First-principles data

Calculations on interstitial H at the Σ3 (112)[1-10] symmetric tilt grain boundary in diamond-cubic Si (most stable site, charge -1, one solute atom per 1.45 nm²) with DFT (r2SCAN) (remark: no finite-size charge correction) yield a shortest H-Si distance from the solute of 1.53 Å, a Bader partial charge of the H impurity atom of -0.69 e and a Voronoi volume of the H solute of 22.0 Å³.